First-principles data

Compound; Space group; Method; Remark; Energy of mixing from K2CdThTe4 and K2CdThS4 in the P2/m structure [meV/atom]
K2CdThTe3S; Pm, monoclinic; DFT (PBEsol); doubtful: the cell and its end members may not have kept one structure; 13.78